PbMgSe2 (space group Pmmn); DFT-HSE06; calculated E_gap: 1.56 eV
Mg2NaAlTe4 (space group I-42m, no. 121); vdW-DF3-opt2; calculated E_gap: 2.14 eV
Nb3TeS5 (space group P31m, no. 157), on the lattice of Zr3TeS5; r²SCAN+D3(BJ); calculated E_gap: 0.00 eV
Ca2Ni6Cu3Ag (space group Imm2, no. 44), +1.5% uniaxial strain along [001], other dimensions held; SOGGA; calculated E_gap: 0.00 eV